Crystal & Theory & Boundary energy [J/m²] & Excess volume [Å] \\
\hline
a Σ11(113) grain boundary in Rh & PET-MAD (a learned potential) & 0.428 & 0.133 \\
Σ3 twist (110) grain boundary in Cu, second form & PET-MAD (a learned potential) & 0.793 & 0.154 \\